DFT results

* LaMg6Sn2 (space group P4/mmm), (102) surface: DFT-r2SCAN workfunction 3.61 eV
* Ge2Se3 (space group P-3m1): linear response in PBEsol λe-ph 0.73
* TiMoN2 (space group P6_3/mmc), (10-12) surface: DFT-r2SCAN workfunction 3.70 eV
* Sr3CdO4 (space group Pm-3m), gap: own, wavelength: 589, thickness: 500: r2SCAN with independent particles and r2SCANh's gap polarization anisotropy of the absorption onset 0.00 eV, α at λ = 589 nm 0.43 per μm, maximum theoretical power conversion efficiency (PCE) of a solar absorber layer 500 nm thick 14.9 %, electronic contribution to the relative permittivity at the independent-particle level 4.07
* RhZn4 (space group I4/m): DFT-r2SCAN bulk modulus 133 GPa
* Ag4Cd3Sn2Se9 (space group P1), no spin: r2SCAN+rVV10 ρ 5.72 g/cm³, E_coh per atom 3.06 eV atom⁻¹, DOS at the Fermi level 0.005 per eV per atom
* Ag3AsSe4 (space group Pmn21): r2SCAN+rVV10 ρ 6.02 g/cm³, energy above the convex hull of competing phases 39 meV/atom, E_coh per atom 3.00 eV atom⁻¹
* Nd2Rh3Al9 (space group Cmcm): Meep, on r2SCAN wire-grid polarizer extinction ratio at 365 nm 35.7 dB, wire-grid transmittance T at λ = 365 nm 65 %
* Hg2BeTe3 (space group Cc), temperature: 300: DFT-r2SCAN κph ∥ c (300 K, BTE, r2SCAN) 0.77 W/mK
* Ho2Al2Ge3 (space group C2/m), (001) surface: DFT-r2SCAN workfunction 4.57 eV
* Cd2Si2AsP3 (space group C2): DD-RSH-CAM with spin-orbit coupling computed energy band gap 1.89 eV
* Sr14Nb6O29 (space group P1): r2SCAN+rVV10 bulk modulus 106 GPa